Q: What does DFT-r2SCAN give for inverse spinel O4SnZn2 [No. 74] (300 K)?
A: The frequency ω at which the normalized cumulative κ_L reaches 50% is 57 cm-1 and the frequency ω at which the normalized cumulative κ_L reaches 90% is 136 cm-1.

Q: What does DFT-r2SCAN give for K2LiVO4 [C2/m] (at 300 K)?
A: The frequency ω at which the normalized cumulative κ_L reaches 50% is 57 cm-1 and the frequency ω at which the normalized cumulative κ_L reaches 90% is 204 cm-1.

Task: estimate the r²SCAN+rVV10 result for La4SbSeTe2 [No. 10] (600 K).
Answer: frequency ω at which the normalized cumulative κ_L reaches 50% 53 cm-1 and frequency ω at which the normalized cumulative κ_L reaches 90% 98 cm-1

Q: What does DFT-r2SCAN give for Mn2Al3 [P4132] (at 300 K)?
A: The frequency ω at which the normalized cumulative κ_L reaches 50% is 81 cm-1 and the frequency ω at which the normalized cumulative κ_L reaches 90% is 192 cm-1.

Task: estimate the DFT-r2SCAN result for B2Ba2CdO6 [No. 12] (600 K).
Answer: frequency ω at which the normalized cumulative κ_L reaches 50% 48 cm-1 and frequency ω at which the normalized cumulative κ_L reaches 90% 235 cm-1

Q: What does DFT-r2SCAN give for post-perovskite NaZnF3 [Cmcm] (at 300 K)?
A: The frequency ω at which the normalized cumulative κ_L reaches 50% is 82 cm-1 and the frequency ω at which the normalized cumulative κ_L reaches 90% is 275 cm-1.

Task: estimate the DFT-r2SCAN result for Ag6CrO8Si [No. 141] (300 K).
Answer: frequency ω at which the normalized cumulative κ_L reaches 50% 37 cm-1 and frequency ω at which the normalized cumulative κ_L reaches 90% 273 cm-1

Task: estimate the r²SCAN+rVV10 result for CsSmMnSe3 [Cmcm] (at 600 K).
Answer: frequency ω at which the normalized cumulative κ_L reaches 50% 41 cm-1 and frequency ω at which the normalized cumulative κ_L reaches 90% 133 cm-1

Task: estimate the r²SCAN+rVV10 result for CsGdSe3Zn [No. 63] (300 K).
Answer: frequency ω at which the normalized cumulative κ_L reaches 50% 40 cm-1 and frequency ω at which the normalized cumulative κ_L reaches 90% 103 cm-1

Task: estimate the DFT-r2SCAN result for V9S8 [P1] (at 600 K).
Answer: frequency ω at which the normalized cumulative κ_L reaches 50% 63 cm-1 and frequency ω at which the normalized cumulative κ_L reaches 90% 124 cm-1

Task: estimate the r²SCAN+rVV10 result for Ba2P2Se6 [No. 14] (300 K).
Answer: frequency ω at which the normalized cumulative κ_L reaches 50% 23 cm-1 and frequency ω at which the normalized cumulative κ_L reaches 90% 67 cm-1

Task: estimate the DFT-r2SCAN result for Zn2(SeO3)F2 [Pnma] (at 600 K).
Answer: frequency ω at which the normalized cumulative κ_L reaches 50% 55 cm-1 and frequency ω at which the normalized cumulative κ_L reaches 90% 278 cm-1

Task: estimate the DFT-r2SCAN result for MgGeAs2 [I-42d] (at 600 K).
Answer: frequency ω at which the normalized cumulative κ_L reaches 50% 44 cm-1 and frequency ω at which the normalized cumulative κ_L reaches 90% 106 cm-1

Task: estimate the r²SCAN+U result for MnSn2O6 [P42/mnm] (at 600 K).
Answer: frequency ω at which the normalized cumulative κ_L reaches 50% 85 cm-1 and frequency ω at which the normalized cumulative κ_L reaches 90% 219 cm-1

Q: What does r²SCAN+U give for Mg5Ni3O8 [No. 166] (300 K)?
A: The frequency ω at which the normalized cumulative κ_L reaches 50% is 100 cm-1 and the frequency ω at which the normalized cumulative κ_L reaches 90% is 321 cm-1.

Q: What does r²SCAN+rVV10 give for hexagonal Sb2Te (300 K) (remark: Its ground state's k-mesh showed a gap that its calculated bands lack, so these runs had an insulator's smearing and k-points, and their numbers may be far off)?
A: The frequency ω at which the normalized cumulative κ_L reaches 50% is 47 cm-1 and the frequency ω at which the normalized cumulative κ_L reaches 90% is 94 cm-1.

Q: What does DFT-r2SCAN give for type-IV clathrate Si [No. 191] (300 K)?
A: The frequency ω at which the normalized cumulative κ_L reaches 50% is 68 cm-1 and the frequency ω at which the normalized cumulative κ_L reaches 90% is 133 cm-1.

Task: estimate the r²SCAN+U result for NiCrO4·H2O [No. 15] (300 K).
Answer: frequency ω at which the normalized cumulative κ_L reaches 50% 65 cm-1 and frequency ω at which the normalized cumulative κ_L reaches 90% 173 cm-1

Task: estimate the r²SCAN+rVV10 result for AlCuP2Se6 [No. 146] (300 K).
Answer: frequency ω at which the normalized cumulative κ_L reaches 50% 32 cm-1 and frequency ω at which the normalized cumulative κ_L reaches 90% 79 cm-1

Task: estimate the r²SCAN+U result for B2Ba2NiO6 [No. 12] (300 K).
Answer: frequency ω at which the normalized cumulative κ_L reaches 50% 61 cm-1 and frequency ω at which the normalized cumulative κ_L reaches 90% 199 cm-1

Q: What does r²SCAN+rVV10 give for CdCsGdSe3 [No. 63] (300 K)?
A: The frequency ω at which the normalized cumulative κ_L reaches 50% is 38 cm-1 and the frequency ω at which the normalized cumulative κ_L reaches 90% is 105 cm-1.

Task: estimate the DFT-r2SCAN result for full-Heusler Ru2SiTi (600 K).
Answer: frequency ω at which the normalized cumulative κ_L reaches 50% 164 cm-1 and frequency ω at which the normalized cumulative κ_L reaches 90% 271 cm-1

Q: What does DFT-r2SCAN give for spinel Cr2S4Zn [No. 227] (600 K)?
A: The frequency ω at which the normalized cumulative κ_L reaches 50% is 60 cm-1 and the frequency ω at which the normalized cumulative κ_L reaches 90% is 158 cm-1.

Q: What does r²SCAN+rVV10 give for Br2Eu [No. 85] (300 K)?
A: The frequency ω at which the normalized cumulative κ_L reaches 50% is 23 cm-1 and the frequency ω at which the normalized cumulative κ_L reaches 90% is 106 cm-1.